Ti4AlSiC2 [P-6m2]; DFT-r2SCAN; volume 13.3 Å³/atom
SrMgCd2 [Fm-3m]; DFT-r2SCAN; flat-surface absorptance averaged over the solar spectrum 28 %; plasmonic quality factor −ε$_1$/ε$_2$ at 532 nm 1.20; R at 532 nm 68 %; visible light transmittance of a film 10 nm thick 40 %; ΔR between polarizations at 532 nm 0 points